Calculated properties

Q: What does r2SCAN+rVV10 give for polar ZrO2 (Pca2_1, No. 29) with 12.5% overall cation-site Al occupancy built up by successively filling adjacent cation layers parallel to the bc plane and 3.12% of the O positions left empty to compensate (shift-across path via Pbcm (O crosses the cation planes), homogeneous reversal, Zr28Al4O62 cell, zero stress) (remark: this method missed its lab check; the polar phase is strongly distorted; real films switch at far lower fields)?
A: The intrinsic switching field from the maximum slope of the energy path, forward is 25.2 MV/cm and the intrinsic switching field from the maximum slope of the energy path, backward is 14.5 MV/cm.

Task: estimate the DFT-PBEsol result for wurtzite AlN co-doped with Ca (16.7% of cation sites) and Ti (16.7% of cation sites) ((0001)-oriented film at -3% epitaxial strain, biaxial, one Al32Ca8Ti8N48 special quasirandom structure, uniform switching through the hexagonal layered (h-BN-type) phase) (remark: the same calculation in r2SCAN+rVV10 missed its lab check; real films switch at far lower fields).
Answer: intrinsic switching field from the maximum slope of the energy path, forward 44.6 MV/cm and intrinsic switching field from the maximum slope of the energy path, backward 45.8 MV/cm

Task: estimate the DFT-PBEsol result for wurtzite GaN co-doped with Ca (16.7% of cation sites) and Hf (16.7% of cation sites) ((0001)-oriented film at +2% epitaxial strain, biaxial, one Ga32Ca8Hf8N48 special quasirandom structure, uniform switching through the hexagonal layered (h-BN-type) phase) (remark: the same calculation in r2SCAN+rVV10 missed its lab check; real films switch at far lower fields).
Answer: intrinsic switching field from the maximum slope of the energy path, forward 19.8 MV/cm and intrinsic switching field from the maximum slope of the energy path, backward 19.9 MV/cm

Task: estimate the DFT-PBEsol result for the polar Pca2₁ phase of Hf0.5Zr0.5O2 doped with C on 3.12% of anion sites and compensated by vacancies on 3.12% of O sites (stress-free boundary conditions, one quasirandom Hf16Zr16C2O60 simulation cell, whole-cell polarization switching that swaps polar and spacer layers) (remark: the same calculation in r2SCAN+rVV10 missed its lab check; real films switch at far lower fields).
Answer: intrinsic switching field from the maximum slope of the energy path, forward 8.5 MV/cm and intrinsic switching field from the maximum slope of the energy path, backward 3.7 MV/cm

Q: What does DFT (LDA) give for wurtzite GaN co-doped with Mg (8.33% of cation sites) and Zr (8.33% of cation sites) ((0001)-oriented film at 0% epitaxial strain, biaxial, one Ga40Mg4Zr4N48 special quasirandom structure, uniform switching through the hexagonal layered (h-BN-type) phase) (remark: the same calculation in r2SCAN+rVV10 missed its lab check; real films switch at far lower fields)?
A: The intrinsic switching field from the maximum slope of the energy path, forward is 35.2 MV/cm and the intrinsic switching field from the maximum slope of the energy path, backward is 35.1 MV/cm.

Q: What does DFT (LDA) give for polar orthorhombic (Pca21) ZrO2 with N on 3.12% of the anion sites and compensating vacancies on 1.56% of the O sites ((001) film at 0% biaxial strain, Zr32O61N2 cell, uniform polarization reversal with oxygen crossing the cation planes, through Pbcm) (remark: the same calculation in r2SCAN+rVV10 missed its lab check; real films switch at far lower fields)?
A: The intrinsic switching field from the maximum slope of the energy path, forward is 17.0 MV/cm and the intrinsic switching field from the maximum slope of the energy path, backward is 16.4 MV/cm.

Q: What does r2SCAN+rVV10 give for ZrO2:Be (Pca2₁, 3.12% cation-site substitution, 1.56% of O sites vacant for charge balance) ((111) thin film, in-plane biaxial strain 0%, one Zr31BeO63 quasirandom supercell, homogeneous ferroelectric switching along the Pbcm path in which O²⁻ penetrates the cation planes) (remark: this method missed its lab check; real films switch at far lower fields)?
A: The intrinsic switching field from the maximum slope of the energy path, forward is 23.3 MV/cm and the intrinsic switching field from the maximum slope of the energy path, backward is 13.3 MV/cm.

Q: What does r2SCAN+rVV10 give for HfO2:Ca (Pca2₁, 6.25% cation-site substitution, 3.12% of O sites vacant for charge balance) ((111) film, -2% biaxial strain, Hf30Ca2O62 SQS cell, homogeneous polarization switching via the tetragonal phase) (remark: this method missed its lab check; the tetragonal structure is distorted; real films switch at far lower fields)?
A: The intrinsic switching field from the maximum slope of the energy path, forward is 10.7 MV/cm and the intrinsic switching field from the maximum slope of the energy path, backward is 13.4 MV/cm.

Q: What does DFT-r2SCAN give for ZrO2:Mg (Pca2₁, 6.25% cation-site substitution, 3.12% of O sites vacant for charge balance) ((111) film, 0% biaxial strain, Zr30Mg2O62 SQS cell, homogeneous polarization switching via the tetragonal phase) (remark: the same calculation in r2SCAN+rVV10 missed its lab check; the tetragonal structure is distorted; real films switch at far lower fields)?
A: The intrinsic switching field from the maximum slope of the energy path, forward is 6.1 MV/cm and the intrinsic switching field from the maximum slope of the energy path, backward is 5.3 MV/cm.

Q: What does r2SCAN+rVV10 give for Pca2₁ Hf0.5Zr0.5O2 with Y on 6.25% and Ta on 6.25% of the cation sites ((001) thin film, in-plane biaxial strain -2%, one Hf14Zr14Y2Ta2O64 quasirandom supercell, homogeneous ferroelectric switching along the Pbcm path in which O²⁻ penetrates the cation planes) (remark: this method missed its lab check; real films switch at far lower fields)?
A: The intrinsic switching field from the maximum slope of the energy path, forward is 18.5 MV/cm and the intrinsic switching field from the maximum slope of the energy path, backward is 18.7 MV/cm.